Simulation summary

According to r²SCAN, In2Al3N5 [Pna2_1] has a net magnetic moment of 0.00 μB/atom.
According to r²SCAN, GdSbO3 [P2_1/m] has a shear modulus of 32 GPa and a Young's modulus of 79 GPa.
At the r2SCAN+U level, Li8Mn3GeO9 [P31m] shows a shear modulus of 29 GPa and a Young's modulus of 78 GPa.
According to r2SCAN+rVV10, ScGaTe2Se [P-3m1] has a net magnetic moment of 0.00 μB/atom.
At the r²SCAN level, the (001) surface of Si5C2O14 [P-4n2] shows a surface energy of 0.96 J/m2.
At the HSE06 level, NiFe2V4B7N7Br6Cl8 [P1] shows a theoretical least direct gap of 2.43 eV.
According to r²SCAN, CsFeSiO4 [Pna2_1] has a net magnetic moment of 0.00 μB/atom.
According to r2SCAN+rVV10, ZnCO3·5H2O [P2_1/c] has a bulk modulus of 40 GPa.
According to HSE06, Mg2Be2ON2 [R-3m] has a theoretical band gap of 5.43 eV.
At the r²SCAN level, ZrMnSn [Pnma] shows a largest atomic moment of 3.76 μB, a magnetisation of 0.00 T, a size of the spin polarisation at Fermi level of 0.00 % and a lead of parallel spins over the best other order of -35 meV per magnetic atom.
According to PBEsol, ZnBe3Mo4N8 [R3m] has a volume of 9.1 Å³/atom.
According to r²SCAN, Mn11CoGe4 [Pmm2] has a formation energy of -0.13 eV/atom.
According to r²SCAN, CaZr5C3 [C2/m] (remark: the magnetic order is undecided) has a largest atomic moment of 0.20 μB, a size of the spin polarisation at Fermi level of 48 % and a lead of parallel spins over the best other order of 0.0 meV per magnetic atom.
At the r²SCAN level, Nb2V5Cu3 [P4/mmm] shows a formation energy of 0.05 eV/atom.
At the r²SCAN level, ZrSi6 [Pmma] shows a volume of 17.9 Å³/atom.
At the r²SCAN level, FeTiN [P4/nmm] shows a shear modulus of 143 GPa and a Young's modulus of 352 GPa.